Within r²SCAN, Cs13Fe2O5 [P2221] is found to have a max. atomic moment of 3.11 Bohr magnetons, a saturation magnetization of 0.01 T, an abs((N_↑ − N_↓)/(N_↑ + N_↓)) at EF of 17 % and an energy of the lowest non-ferromagnetic order relative to the ferromagnetic state of -121 meV per magnetic atom.

KWF4 [No. 71] was studied in r²SCAN, where its max. atomic moment equals 0.68 Bohr magnetons, its saturation magnetization equals 0.00 T and its energy of the lowest non-ferromagnetic order relative to the ferromagnetic state equals -73.3 meV per magnetic atom.

U5C2OS2 [No. 160] was studied in r²SCAN (remark: the magnetic order is undecided), where its max. atomic moment equals 2.06 Bohr magnetons, its saturation magnetization equals 0.46 T, its abs((N_↑ − N_↓)/(N_↑ + N_↓)) at EF equals 45 % and its energy of the lowest non-ferromagnetic order relative to the ferromagnetic state equals -10 meV per magnetic atom.

CoMnO3 [No. 65] was studied in r²SCAN+U, where its max. atomic moment equals 2.65 Bohr magnetons, its saturation magnetization equals 0.00 T and its energy of the lowest non-ferromagnetic order relative to the ferromagnetic state equals -46 meV per magnetic atom. In the lab, CoMnO3 (ilmenite, R-3) shows a saturation magnetisation of 0.161 T (298 K).

Li7Sn [No. 225] was studied in r²SCAN (remark: the magnetic order is undecided), where its max. atomic moment equals 0.09 Bohr magnetons, its saturation magnetization equals 0.00 T and its abs((N_↑ − N_↓)/(N_↑ + N_↓)) at EF equals 0.0 %.

U2ZrP3 [No. 139] was studied in GGA-PBE, where its max. atomic moment equals 1.60 Bohr magnetons, its saturation magnetization equals 0.00 T, its abs((N_↑ − N_↓)/(N_↑ + N_↓)) at EF equals 0.0 % and its energy of the lowest non-ferromagnetic order relative to the ferromagnetic state equals -22 meV per magnetic atom.

EuNiAl4 [No. 63] was studied in r²SCAN, where its max. atomic moment equals 6.70 Bohr magnetons, its saturation magnetization equals 0.00 T, its abs((N_↑ − N_↓)/(N_↑ + N_↓)) at EF equals 0.0 % and its energy of the lowest non-ferromagnetic order relative to the ferromagnetic state equals -26 meV per magnetic atom.

Within r²SCAN+U, BaFeTeO6 [No. 15] (remark: the magnetic order is undecided) is found to have a max. atomic moment of 3.42 Bohr magnetons, a saturation magnetization of 0.35 T and an energy of the lowest non-ferromagnetic order relative to the ferromagnetic state of 0.0 meV per magnetic atom.

Within r²SCAN+rVV10, Ca2Bi [No. 189] is found to have a max. atomic moment of 0.20 Bohr magnetons, a saturation magnetization of 0.12 T, an abs((N_↑ − N_↓)/(N_↑ + N_↓)) at EF of 98 % and an energy of the lowest non-ferromagnetic order relative to the ferromagnetic state of 84.6 meV per magnetic atom.

Within r²SCAN, CeRh2B2 [No. 70] (remark: the magnetic order is undecided) is found to have a max. atomic moment of 0.93 Bohr magnetons, a saturation magnetization of 0.00 T, an abs((N_↑ − N_↓)/(N_↑ + N_↓)) at EF of 0.0 % and an energy of the lowest non-ferromagnetic order relative to the ferromagnetic state of -3 meV per magnetic atom.

Within r²SCAN, ZrCoSi [No. 62] is found to have a max. atomic moment of 0.84 Bohr magnetons, a saturation magnetization of 0.21 T, an abs((N_↑ − N_↓)/(N_↑ + N_↓)) at EF of 15 % and an energy of the lowest non-ferromagnetic order relative to the ferromagnetic state of 4 meV per magnetic atom.

LaMnGa [No. 129] was studied in r²SCAN, where its max. atomic moment equals 3.96 Bohr magnetons, its saturation magnetization equals 0.00 T, its abs((N_↑ − N_↓)/(N_↑ + N_↓)) at EF equals 0.0 % and its energy of the lowest non-ferromagnetic order relative to the ferromagnetic state equals -87 meV per magnetic atom.

V2F5 [No. 15] was studied in r²SCAN+U, where its max. atomic moment equals 2.19 Bohr magnetons, its saturation magnetization equals 0.66 T and its energy of the lowest non-ferromagnetic order relative to the ferromagnetic state equals 1.8 meV per magnetic atom.

MgCoNi [Cmcm] was studied in r²SCAN, where its max. atomic moment equals 1.81 Bohr magnetons, its saturation magnetization equals 0.62 T, its abs((N_↑ − N_↓)/(N_↑ + N_↓)) at EF equals 40 % and its energy of the lowest non-ferromagnetic order relative to the ferromagnetic state equals 17 meV per magnetic atom.

Li2CoO3 [No. 11] was studied in r²SCAN+U, where its max. atomic moment equals 0.95 Bohr magnetons and its saturation magnetization equals 0.00 T.

Within r²SCAN+U, K2CoPdF6 [No. 14] is found to have a max. atomic moment of 2.57 Bohr magnetons, a saturation magnetization of 0.08 T and an energy of the lowest non-ferromagnetic order relative to the ferromagnetic state of -131 meV per magnetic atom.